[Stillinger-Weber (force field)] CdZn3Se4 [R3m], +1.2% biaxial strain in the (11-20) plane: energy relative to the unstrained cell = 2.416 meV/atom, mean in-plane stress, positive in tension = 1.346 GPa
[r2SCAN] SiC [Imm2], under biaxial strain of +1.6% in the (100) plane, other dimensions fixed: energy relative to the unstrained cell = 9.490 meV/atom, mean in-plane stress, positive in tension = 8.495 GPa
[HSE06] Ga₃AlN₃Sb [Cm], under biaxial strain of -2.4% in the (001) plane: energy relative to the unstrained cell = 9.789 meV/atom, mean in-plane stress, positive in tension = -4.605 GPa
[PET-OMAD-S (machine-learned potential)] SnSi3 [P3m1], +0.75% biaxial strain in the (0001) plane: energy relative to the unstrained cell = 1.195 meV/atom, mean in-plane stress, positive in tension = 1.096 GPa
[r2SCAN+D3(BJ)-ATM] Cu₂CdSiS₂Te₂ [C2], uniaxially strained by -1% along [001]: energy relative to the unstrained cell = 0.346 meV/atom, uniaxial stress, positive in tension = -0.479 GPa
[GAM] intermetallic RuAl₂ [I4/mmm], uniaxially strained by -1.5% along [110]: energy relative to the unstrained cell = 3.786 meV/atom, uniaxial stress, positive in tension = -5.416 GPa
[PBEsol] barium strontium calcium selenide (BaSr₂CaSe₄) [P2/m], uniaxially strained by -2% along [100]: energy relative to the unstrained cell = 2.228 meV/atom, uniaxial stress, positive in tension = -1.174 GPa
[r2SCAN] cesium cadmium thallium chloride (CsCdTlCl₆) [P312], under biaxial strain of -1.5% in the (0001) plane: energy relative to the unstrained cell = 1.487 meV/atom, mean in-plane stress, positive in tension = -0.455 GPa
[PBEsol] Ag2HgGeSSe3 [Cm], -0.5% biaxial strain in the (001) plane: energy relative to the unstrained cell = 0.166 meV/atom, mean in-plane stress, positive in tension = -0.217 GPa
[PET-OMAD-S+D3(BJ) (machine-learned potential)] mercury zinc telluride (Hg₃Zn₂Te₅) [I4̄m2], uniaxially strained by -1.2% along [001]: energy relative to the unstrained cell = 0.316 meV/atom, uniaxial stress, positive in tension = -0.281 GPa
[rSCAN] yttrium scandium aluminum nitride (YSc₂AlN₄) [Cmmm], under biaxial strain of +1.2% in the (010) plane: energy relative to the unstrained cell = 3.438 meV/atom, mean in-plane stress, positive in tension = 3.963 GPa
[PET-OMat-S+D3(BJ) (machine-learned potential)] Ga₅AlN₂P₄ [P3m1], under biaxial strain of -0.8% in the (112̄0) plane: energy relative to the unstrained cell = 1.417 meV/atom, mean in-plane stress, positive in tension = -1.677 GPa
[PBEsol] Mg₂SeTe [P3m1], under biaxial strain of -1.5% in the (0001) plane: energy relative to the unstrained cell = 2.786 meV/atom, mean in-plane stress, positive in tension = -1.014 GPa
[GFN1-xTB (tight binding)] Ge5Si3 [Cm], +2% biaxial strain in the (010) plane, other dimensions held: energy relative to the unstrained cell = 9.604 meV/atom, mean in-plane stress, positive in tension = 3.093 GPa
[MACE-MPA-0 (machine-learned potential)] barium tantalum tin oxide (Ba₂TaSnO₆) [P4/mmm], uniaxially strained by +1.5% along [110]: energy relative to the unstrained cell = 1.927 meV/atom, uniaxial stress, positive in tension = 2.726 GPa
[vdW-DF3-opt1] Ga2AlN3 [P3m1], +1% uniaxial strain along [0001]: energy relative to the unstrained cell = 1.255 meV/atom, uniaxial stress, positive in tension = 3.708 GPa